Calculations on NiPtAs2 [P-3m1] with DFT-PBEsol yield a lowest optical phonon at the zone centre (negative if imaginary) of 66.97 cm⁻¹.

With HISS, we obtain for ordered BeCdS1.5Te0.5 [R3m] a theoretical smallest direct gap of 2.337 eV and a hole mass (harmonic mean over directions) of 0.381 m_e.